When Ti4Nb4Mo4Co3Cu in P-43m is calculated with HISS (remark: doubtful: it includes the strain energy of another functional's geometry), the ΔH_mix relative to TiNbMoCo (F4̄3m) and TiNbMoCu (F4̄3m) is 27.53 meV atom⁻¹.